First-principles data

DFT-PBE predicts that the (010) surface of CoNiCu [Imm2] (7.0 Å film) (remark: doubtful: it includes the strain energy of another functional's geometry) has a surface energy of 2.4 J/m².